## amine-functionalized monoclinic HfO$_{2}$(001) bearing 3.8 bridging NH$_{2}$ and 3.8 bridging OH groups per square nanometer, C atom (in CO2; bonded to 2 O, and to N of the surface) of reacted CO2 (turned into CH2NO2 (with NH2 from the slab, on Hf)), coverage 0.95 per nm²
r²SCAN ΔSCF on r²SCAN+rVV10 geometries results
remark: not checked against measurements; the surface is metastable, as it has a lower form; other products may be lower; less sure, as electrons probably drifted into a level that the hole pulls down
ΔBE(C 1s) vs. gas-phase CO$_{2}$ (reference C bonded to 2 O): -3.36 eV
final-state term of ΔBE(C 1s) vs. gas-phase CO$_{2}$ (reference C bonded to 2 O): -2.73 eV

## bromine-terminated silicon (100) in the 2×1 reconstruction (one Br at each end of every dimer), one impact of a neutral 25 eV Br atom, incident along the normal, aimed at a point 0.1 Å from the highest Si atom, on a line that passes 0.77 Å from Br 2.1 Å above the top and 0.10 Å from Si at the top, slab at 0 K, depths below the host's highest atom, negative above it
r²SCAN molecular dynamics results
remark: one trajectory, not a mean
projectile kinetic energy at 47.8 fs: 6.83 eV
projectile kinetic energy at 63.9 fs: 5.87 eV
projectile kinetic energy at 160.2 fs: 1.19 eV
projectile kinetic energy at 285.5 fs: 0.68 eV
projectile kinetic energy at 369.5 fs: 0.87 eV
projectile kinetic energy at 495.2 fs: 0.37 eV

## clean Ni(111), ordered monolayer of the thiol C12H23F3S (R-SH → RS* + ½ H2, R = 12,12,12-trifluorododecyl), 3.21 molecules per nm², 1 per cell
BEEF-vdW on rev-vdW-DF2 geometries results
remark: not checked against measurements; uncertain by about 0.2 μB
coating-induced spin moment change of the ferromagnetic slab: -0.6 μB per molecule

## tungsten mononitride (WN) in #221, migration of the B interstitial
PBEsol + harmonic transition-state theory on rescaled r²SCAN geometries and vibrations results
remark: not checked against measurements; a lower path may have been missed
log₁₀ D (D in m²/s) at 100 °C: -76.9
log₁₀ D (D in m²/s) at 400 °C: -44.8
log₁₀ D (D in m²/s) at 800 °C: -29.8
diffusion activation energy Q (from the slope of the Arrhenius plot at 400 °C): 5.34 eV
common logarithm of the diffusion frequency factor D₀ in m²/s at 400 °C: -4.8

## cubic diamond (carbon), substitutional Be atom next to a substitutional O atom (BeC–OC), charge -1, spin 1/2, about Cs symmetry, nucleus: C with 3 C at 1.48 to 1.49 Å, with the most spin
r²SCAN on HSE06 geometries results
remark: in a test radical the isotropic part was over 25% off the all-electron value
isotropic ¹³C hyperfine coupling constant: 212 MHz
anisotropic ¹³C HFC A$_{aniso}$ (A∥ = A$_{iso}$ + 2A_aniso): 81.6 MHz

## hydrogen-passivated Si$_{0.5}$Ge$_{0.5}$(100)-2×1 surface with a single H bonded to every dimer atom, etch step (*Si)2Si(OH)2 + H2O(g) + H2O(g) → (*Si)Si(OH)3 + *SiH + H2O(g) (H2O breaking the Si-Si back bond, with a second H2O as the proton's relay; once the site has reacted with 1 H2O), at the Si that starts bonded to O at 1.64, O at 1.65, Si at 2.36 and Si at 2.36 Å, whose 2.36 Å bond breaks, 1.22 nm² cell
HSE06-D3(BJ)//r²SCAN+rVV10 with a ωB97M-V cluster correction results
remark: not checked against measurements; one random arrangement of the alloy
coadsorption energy E$_{coads}$ of both reactant molecules (negative = bound): -1.00 eV
reaction energy from separated reactants to separated products: -0.92 eV
relative energy of the adsorbed product state (separated reactants = 0): -1.22 eV
energy required to desorb the volatile reaction product: 0.30 eV

## amorphous InGaO_x (In/Ga = 2/1), Ga atom (bonded to 5 O; 2.40 Å from the defect) at interstitial H (charge -1; as a hydroxyl; nearest metals Ga at 2.4 Å, In at 2.5 Å, In at 2.7 Å, In at 2.9 Å and In at 3.0 Å)
HSE06 on r²SCAN geometries results
remark: such values missed their lab check; a learned potential made the glass; the structure isn't a minimum in HSE06; it may ionize in a larger cell; metals trap two of the electrons, and in HSE06 such forms are almost never as stable as charge +1
⁷¹Ga NMR quadrupolar coupling parameter C_Q: 13.3 MHz

## bare Rh(111), Cl atom (bonded to 3 Rh of the surface; one of 2 alike) of the adsorbed product of the step SiH2Cl* → SiH2* + Cl* (earlier: SiH2Cl2 dissociates at its bond to Cl), coverage 1.01 per nm²
r²SCAN ΔSCF on r²SCAN+rVV10 geometries results
remark: not checked against measurements; the product may have lower forms
ΔBE(Cl 2p3/2) vs. Cl bonded to Si in SiH$_{2}$Cl$_{2}$(g) (adsorbate-free surface work function Φ added): -2.80 eV
Cl 2p3/2 BE shift, initial-state part (adsorbate-free surface WF added, reference: Cl bonded to Si in gas-phase SiH$_{2}$Cl$_{2}$): 0.93 eV
electronic relaxation part of the work-function-corrected chlorine 2p3/2 XPS shift vs. Cl attached to Si in SiH$_{2}$Cl$_{2}$ vapour (Φ of the adsorbate-free surface added): -3.73 eV

## 2H-aluminum nitride, substitutional B on the Al site next to a N vacancy (BAl–VN), net spin 1 μB at charge 0 and 0 μB at charge -1
HISS results
remark: this method missed its lab check
acceptor ionization energy (1−/0): 5.24 eV
(1−/0) acceptor level below the conduction band: 1.38 eV

## amorphous phase of In-Ga-Zn-O with 3:2:1 cation stoichiometry, O atom (bonded to 1 In and 2 Ga; 3.54 Å from the defect) at interstitial H (charge +1; as a hydroxyl; nearest metals Ga at 2.4 Å, In at 2.6 Å, Ga at 2.7 Å, Ga at 3.1 Å and Ga at 3.2 Å)
LAK on r²SCAN geometries results
remark: such values missed their lab check; a learned potential made the glass; includes a lasting rearrangement of the glass
NQCC C_Q for ¹⁷O: 5.21 MHz

## MoSi2 in I4/mmm, In migration by the interstitial mechanism
RPBE on r²SCAN geometries results
remark: not checked against measurements; may not be converged with the cell's size; a lower, disordered structure isn't counted
formation energy of the highest transition state for In migration, referenced to bulk In: 9.08 eV

## gaseous InMe(Me-amd), name: (N,N'-dimethylacetamidinato)(methyl)indium
binary-encounter-Bethe (BEB) theory on G0W0 levels//ωB97X-D3(BJ) results
remark: not checked against measurements
electron energy at which the ionization cross section peaks: 73 eV

## InGaZnO$_{4}$ (amorphous, low density, 5.24 g/cm³), Ga atom (neighbours O at 1.84, 1.85 and 1.85 Å; H at 1.67 Å; nearest metal Zn at 2.86 Å; 1.67 Å from the defect) at an O vacancy holding one H (charge 0; as H on metal; the missing O was bonded to 2 Ga and 1 Zn; nearest metals Ga at 2.1 Å, Ga at 2.5 Å, Zn at 2.7 Å, Ga at 3.4 Å and In at 3.4 Å)
r2SCAN results
remark: not checked against measurements; a learned potential made the glass; this method's Ga and In couplings were 30 to 70% too small in two measured radicals; the isotropic part lacks core polarization; this form is never the stable one in HSE06
A$_{iso}$(⁶⁹Ga): 320 MHz
⁶⁹Ga principal hyperfine coupling (smallest in magnitude): 304 MHz
principal ⁶⁹Ga hyperfine coupling constant of intermediate magnitude: 305 MHz
largest-magnitude principal value of the ⁶⁹Ga hyperfine tensor: 350 MHz

## hydroxylated α-cristobalite SiO$_{2}$(101) (single silanols, 4.9 OH/nm²), band of the skeletal bend at C bonded to O and Ru (mixed with the skeletal bend at Ru bonded to seven C and O; the 3rd highest in wavenumber of 3 such; one mode per cell) at the reacting site before the step O-Ru(C5H5)(CO)2* + H2O → O-Ru(OH)(CO)2* + CpH (earlier: RuCpEt(CO)2 binds at O-H and loses Et as C2H6), 1.6 nm² cell
r²SCAN+rVV10 results
remark: such values missed their lab check in r2SCAN+rVV10
harmonic vibrational frequency: 452 cm-1
ω$_{harm}$ (D in place of H): 452 cm-1

## amorphous ZnSnO$_{3}$ network, reaction Zn-O + NH3 → Zn-NH2 + H-O of one molecule with one Zn-O bond, at one 2.01 Å bond picked for a low transition state, with the attacked Zn bonded to 4 O, and the leaving O to 2 Sn and 1 Zn at angles of 98° and 132° to the bond
PBE0-D3(BJ) on r²SCAN+rVV10 geometries results
remark: barely checked against measurements; a learned potential made the glass; other bonds change too; probably about 0.2 eV too low, to judge by coupled cluster on molecules; the search is unsure in glasses with a metal; a higher saddle may lie on the way
energy barrier relative to the most stable pre-reaction complex at the bond: 0.60 eV

## MgZnO2 (Pmc21) with Al on 3.12% of the Zn sites (6.6×10²⁰ cm⁻³), ordered alloy, periodic array of neutral dopants, at the undoped r2SCAN lattice, no spin-orbit coupling
LAK on r²SCAN geometries results
remark: the same calculation in HSE06 missed its lab check
calculated Δ(E$_{C}$ − E$_{V}$) on doping for the host-like band edges: -0.021 eV

## the reaction Ir(EtCp)(CO)2* → Ir(EtCp)(CO)* + CO* on Ir(111) precovered with 5.6 NH per nm², 1.61 nm² cell
harmonic transition-state theory on rev-vdW-DF2 results
remark: this method missed its lab check on clean surfaces' barriers; the layer rearranges into a higher form than its reference, and a lower one may exist; an adsorbate's ring lies on the surface, and has nearly left its metal; the layer has a lower arrangement that the search missed; the barrier may be too high, as the path starts above the reactants' lowest state; the search may have missed a lower arrangement of the layer; may be too fast, as any rise to the separated fragments isn't counted
log₁₀ of the forward rate constant k$_{f}$ (s⁻¹) at 200 °C: 2.4
log₁₀ of the forward rate constant k$_{f}$ (s⁻¹) at 300 °C: 4.4
log₁₀ of the forward rate constant k$_{f}$ (s⁻¹) at 400 °C: 5.7

## reaction cyclo[CH$_{2}$CHCHCH$_{2}$CHCHCHCH]* → cyclo[CCH$_{2}$CHCHCHCHCH$_{2}$CH]* + H* on Al/Cu-terminated θ-CuAl$_{2}$(101)
optB88-vdW//rev-vdW-DF2 results
remark: the same calculation in rev-vdW-DF2 missed its lab check
E$_{a}$,app (from the gas-phase reactant): 0.11 eV

## bare GaAs(110), surface Ga atom (bonded to 3 As, and to C of the adsorbate; 0.3 Å below the adsorbate-free surface's top heavy atom) beside intact adsorbed Pt(MeCp)Me3, coverage 0.74 per nm²
HSE06 ΔSCF on r²SCAN+rVV10 geometries results
remark: its lab check passed, but had no case like this; partly dissociated, with a bond stretched by over 18%; its calibration, in a metal, may not carry over
E$_{B}$(Ga 2p3/2) (adsorbate-free surface E$_{vac}$ = 0, calibrated to one experimental line): 1121.56 eV

## the transition state of the gas-phase ligand exchange GeH4 + Al(N(CH3)2)3 → GeH3N(CH3)2 + AlH(N(CH3)2)2, singlet path
ωB97X-D3(BJ) results
imaginary frequency magnitude: 237 cm-1
Ge···Al separation in the additional bonding contact between the reactants: 2.82 Å
bond order (Mayer) of the additional Ge···Al bonding interaction between the reactants: 0.24
sum of Hirshfeld charges on the atoms of the first reactant: -0.01 e

## bond scission in adsorbed SiH$_{3}$ yielding SiH$_{2}$* + H* on the Si/Ti-terminated (131) plane of the C54 polymorph of TiSi$_{2}$ (Miller indices for a < b < c)
rev-vdW-DF2 results
remark: this method missed its lab check
activation energy (E$_{a}$) relative to the adsorbed reactant state: 0.37 eV

## zinc blende boron nitride, substitutional C on the B site next to a B vacancy (CB–VB), charge -1, spin 1/2, about Cs symmetry, nucleus: B with 4 N at 1.48 to 1.60 Å, 3.05 Å from the atom with the most spin, mean of 2 alike
r²SCAN on HSE06 geometries results
remark: in a test radical the isotropic part was over 25% off the all-electron value
isotropic hyperfine parameter a for ¹¹B: -4.50 MHz
¹¹B anisotropic hyperfine constant b (A∥ = a + 2b): 0.65 MHz

## an O vacancy near the interface of orthorhombic HfO2(100) on amorphous SiO2, 5.0 Å into the amorphous SiO2 from interface 1, total charge 0, reaction: Si-Si + H2 → Si-H + H-Si
HSE06 results
remark: one path at one site in one model; may include a change elsewhere in the stack; not checked against measurements
energy barrier from the initial state to the transition state: 2.11 eV
activation energy for the reverse reaction, E$_{a}$,r: 2.81 eV
energy difference between final and initial states, E$_{f}$ − E$_{i}$: -0.70 eV

## pristine (1$\bar{1}$02) face of the α polymorph of Al$_{2}$O$_{3}$, ordered monolayer of the sulfonic acid C12H26O3S (R-SO3H → RSO3* + H*, R = dodecyl, H* on a surface anion), 2.74 molecules per nm², 2 per cell
rev-vdW-DF2 results
remark: this kind of calculation missed its lab check
monolayer thickness (top atom of the uncoated surface to top atom of the molecules, excluding H): 9.9 Å

## BH$_{2}$(ads) on O-precovered Ru(0001) with an O areal density of 11.8 × 10^14 cm⁻², 1.02 nm² cell
optB88-vdW//rev-vdW-DF2 results
remark: the same calculation in rev-vdW-DF2 missed its lab check on clean surfaces
formation energy relative to BH$_{3}$(g) and H$_{2}$(g): -1.20 eV
weakening of adsorption relative to the clean surface (positive if weaker): 0.89 eV

## a single Ge adatom on Ag(100)
transition-state theory on r²SCAN+rVV10 results
remark: this method missed its lab check on barriers
k$_{hop}$ per path along the easiest direction (T = 25 °C): 0.31 s⁻¹
k$_{hop}$ per path along the easiest direction (T = 100 °C): 130 s⁻¹
k$_{hop}$ per path along the easiest direction (T = 250 °C): 120000 s⁻¹
k$_{hop}$ per path along the easiest direction (T = 400 °C): 5.5e+06 s⁻¹

## product complex of the gas-phase protolysis InCp + HBr → InBr + CpH, singlet
PBE0-D3(BJ)//ωB97X-D3(BJ) results
remark: not checked against measurements
enthalpy relative to the separated reactants at 298 K: -78.9 kJ mol⁻¹

## water-induced Si–O bond scission in aqueous SiF$_{3}$-OSiH$_{3}$ (a molecular model of SiO$_{2}$), 4 further explicit waters, in pure water, associative path
ωB97M-V/C-PCM//B3LYP-D4 results
remark: this method missed its lab check
effective activation Gibbs energy at 25 °C (maximum rise above the lowest preceding minimum, reactants included): 39.6 kJ mol⁻¹
log10 of the reaction rate per bond in 1/s from the Eyring equation for pure water at 25 °C: 5.9

## initially clean In$_{0.5}$Ga$_{0.5}$As(110) after adsorption of 8.2 Cl atoms per nm², 1.46 nm² cell
RPBE//r²SCAN+rVV10 results
remark: a rebuilt layer, which a real surface needn't reach; r2SCAN+rVV10 missed its lab check on level shifts; the alloy is an ordered stand-in
surface-modification-induced change in vacuum level relative to the electrostatic potential at the slab center: 1.21 eV

## F⁻-induced cleavage of the Si-C bond of SiF$_{3}$-CH$_{2}$NH$_{2}$ in water (cluster model of an as-deposited or plasma-treated low-k film), 3 further explicit waters, etchant at 1 mol/L, associative path
ωB97M-V/SMD//B3LYP-D4 results
remark: this method missed its lab check; the change with temperature is unreliable
effective activation Gibbs energy at 80 °C (maximum rise above the lowest preceding minimum, reactants included): 112.9 kJ mol⁻¹
log10 k (Eyring, per bond, k in s⁻¹, 80 °C, 1 M etchant): -3.8

## Ta2C in P-3m1, Hf migration by the vacancy mechanism, on Ta's site, paired with a vacancy of Ta
RPBE on r²SCAN geometries results
remark: not checked against measurements; activation energies built on it missed their lab check
E$_{m}$ in the (001) plane: 3.35 eV
upper bound on the barrier to 3D long-range migration, E$_{m}$: 5.79 eV
E$_{saddle}$,max (solute hops) − E$_{min}$ (solute–vacancy pair): 2.09 eV

## bare InAs(110) surface, N atom (in H3N2; bonded to 2 H and N, and to In of the surface) of the adsorbed product of the step N2H4 → NHNH2* + H* (N2H4 dissociates at a bond to H), coverage 0.64 per nm²
r²SCAN+rVV10 results
remark: the product may have lower forms
N–H bond length: 1.02 Å
r(N-N): 1.45 Å
adsorbate–substrate bond distance d(N–In): 2.40 Å
vertical distance above the highest heavy atom of the adsorbate-free surface: 1.1 Å